Computed values

MoCl4(a) → MoCl3(a) + Cl(a) on the Mo(321) surface with a preadsorbed oxygen density of 10.8 atoms/nm² (in-plane cell area 1.11 nm²) was studied in rev-vdW-DF2 (remark: this method missed its lab check on clean surfaces' barriers; the layer rearranges into a higher form than its reference, and a lower one may exist; it may split as it lands), where its activation barrier from the adsorbed reactant equals 0.38 eV.
the reaction Ru(Me-amd)2(CO)2* → Ru(Me-amd)(CO)2* + Me-amd* on Al-terminated RuAl(100) precovered with 1.9 Me-amd per nm² (1.61 nm² cell, Me-amd: N,N'-dimethylacetamidinate) was studied in optB88-vdW//rev-vdW-DF2 (remark: the same calculation in rev-vdW-DF2 missed its lab check on clean surfaces' barriers; DFT didn't follow the whole path), where its activation barrier from the adsorbed reactant equals 0.64 eV.
the reaction CCCHCHCHCO* → CHCHCHCC* + CO* on Ir(100) was studied in r2SCAN+rVV10//rev-vdW-DF2 (remark: the same calculation in rev-vdW-DF2 missed its lab check), where its activation barrier from the adsorbed reactant equals 0.42 eV.
Within RPBE//rev-vdW-DF2, the reaction CHCHCCHCHCHCCH* → CHCCHCHCHCCH* + CH* on Rh(100) is found to have an activation barrier from the adsorbed reactant of 1.20 eV.
Within rev-vdW-DF2, the reaction Ni(Me-amd)2* → Ni(Me-amd)* + Me-amd* on Al/Ni-terminated NiAl(110) precovered with 7.3 CH3 per nm² (1.64 nm² cell, Me-amd: N,N'-dimethylacetamidinate) (remark: this method missed its lab check on clean surfaces' barriers; the surface itself rearranges; a bond is so stretched that an adsorbate may be little more than its pieces; the layer rearranges into a higher form than its reference, and a lower one may exist) is found to have an activation barrier from the adsorbed reactant of 0.47 eV.
Within optB88-vdW//rev-vdW-DF2, the reaction Al(iPr-amd)(CH3)* → Al(iPr-amd)* + CH3* on Al-terminated Ni2Al3(10-11) (iPr-amd: N,N'-diisopropylacetamidinate) (remark: the same calculation in rev-vdW-DF2 missed its lab check; a much lower path may exist) is found to have an activation barrier from the adsorbed reactant of 1.20 eV.
Within RPBE//rev-vdW-DF2, the reaction Ru(C6H6)(chd)* → Ru(cyclo[CH2CHCHCHCHCH])(C6H6)* + H* on Ru(10-15) precovered with 5.9 O per nm² (1.69 nm² cell, chd: 1,3-cyclohexadiene) (remark: the layer rearranges into a higher form than its reference, and a lower one may exist; an adsorbate's ring lies on the surface, and has nearly left its metal; the barrier may be far too high, as the path may not begin at the reactant's lowest pose; the search may have missed a lower arrangement of the layer; the barrier may be too low, as DFT didn't follow the whole path) is found to have an activation barrier from the adsorbed reactant of 0.44 eV.
Within optB88-vdW//rev-vdW-DF2, the elementary step SiI3OCH3* + * → SiI2OCH3* + I* on NbSi2(10-12) with Si termination (remark: the same calculation in rev-vdW-DF2 missed its lab check; further bonds break past the saddle) is found to have an activation barrier from the adsorbed reactant of 0.10 eV and an energy of the transition state relative to the gas-phase reactant of -0.79 eV.
scission of Al(C2H5)F* into AlF* and C2H5* on Al-terminated ZrAl3 (110) in the D0₂₃ (ZrAl3-type) structure was studied in optB88-vdW//rev-vdW-DF2 (remark: the same calculation in rev-vdW-DF2 missed its lab check; the top lies below the separated reactants or products), where its activation barrier from the adsorbed reactant equals 0.52 eV.
Within rev-vdW-DF2, the reaction Ti(N(CH3)2)2Cl2* → Ti(N(CH3)2)2Cl* + Cl* on Si/Ti-terminated C54-TiSi2(131) (axes a < b < c) (remark: this method missed its lab check; the saddle has no imaginary mode on a rigid slab; it probably has a faster way to split) is found to have an activation barrier from the adsorbed reactant of 0.52 eV and an energy of the transition state relative to the gas-phase reactant of -2.78 eV.
I transfer from adsorbed SiH2I2 to the Mo/Si-terminated tetragonal MoSi2(110) surface to give SiH2I* and I* was studied in r2SCAN+rVV10//rev-vdW-DF2 (remark: the same calculation in rev-vdW-DF2 missed its lab check; it probably has a faster way to split; further bonds break past the saddle), where its activation barrier from the adsorbed reactant equals 0.16 eV and its energy of the transition state relative to the gas-phase reactant equals -2.59 eV.
the reaction Hf(N(CH3)2)2(NH3)(Cp)* → Hf(N(CH3)2)(NH3)(Cp)* + N(CH3)2* on Hf/N-terminated HfN(100) was studied in RPBE//rev-vdW-DF2 (remark: the barrier may be too low, as DFT didn't follow the whole path), where its activation barrier from the adsorbed reactant equals 0.70 eV.